Formula & Space group & Functional & Result \\
\hline
NbAu$_{4}$ & I4/mmm, tetragonal & r²SCAN & mean Bader basin volume (Nb) 14.0 Å³; mean Bader basin volume (Au) 18.4 Å³ \\
Zr2Sb & P-62m & r²SCAN & mean Bader basin volume (Zr) 18.6 Å³; mean Bader basin volume (Sb) 31.2 Å³ \\
VMo2Si & P42/mmc & r²SCAN & mean Bader basin volume (V) 10.7 Å³; mean Bader basin volume (Mo) 15.0 Å³; mean Bader basin volume (Si) 15.3 Å³ \\
C$_{9}$H$_{12}$N$_{2}$O$_{3}$ & P-1, triclinic & r²SCAN+rVV10 & mean Bader basin volume (C) 8.3 Å³; mean Bader basin volume (H) 6.3 Å³; mean Bader basin volume (O) 16.6 Å³; mean Bader basin volume (N) 14.3 Å³ \\
PmScS$_{3}$ & Pnma, orthorhombic & r²SCAN & mean Bader basin volume (Pm) 18.3 Å³; mean Bader basin volume (Sc) 9.9 Å³; mean Bader basin volume (S) 27.4 Å³ \\
Pb$_{8}$Cd(BO$_{3}$)$_{6}$ & R-3, rhombohedral & r²SCAN & mean Bader basin volume (Pb) 26.1 Å³; mean Bader basin volume (Cd) 14.1 Å³; mean Bader basin volume (B) 1.6 Å³; mean Bader basin volume (O) 15.3 Å³ \\
Rh9Ir2Cu & P4/mmm & r²SCAN & mean Bader basin volume (Rh) 13.7 Å³; mean Bader basin volume (Ir) 15.2 Å³; mean Bader basin volume (Cu) 10.6 Å³ \\
Mg$_{12}$In$_{3}$Sn & P4/mmm, tetragonal & r²SCAN & mean Bader basin volume (Mg) 10.8 Å³; mean Bader basin volume (In) 56.3 Å³; mean Bader basin volume (Sn) 57.1 Å³ \\
SrMn3(CO3)4 & R32 & r²SCAN+U & mean Bader basin volume (Sr) 16.6 Å³; mean Bader basin volume (Mn) 10.2 Å³; mean Bader basin volume (C) 3.1 Å³; mean Bader basin volume (O) 14.0 Å³ \\
BaZnO$_{2}$ & R-3m, rhombohedral & r²SCAN & mean Bader basin volume (Ba) 26.0 Å³; mean Bader basin volume (Zn) 23.3 Å³; mean Bader basin volume (O) 19.8 Å³ \\
MnRhIr$_{2}$ & P4/mmm, tetragonal & r²SCAN & mean Bader basin volume (Mn) 9.2 Å³; mean Bader basin volume (Rh) 13.9 Å³; mean Bader basin volume (Ir) 16.1 Å³ \\
Cr$_{4}$Rh$_{2}$Ir$_{3}$ & C2/m, monoclinic & r²SCAN & mean Bader basin volume (Cr) 9.8 Å³; mean Bader basin volume (Rh) 15.4 Å³; mean Bader basin volume (Ir) 17.6 Å³ \\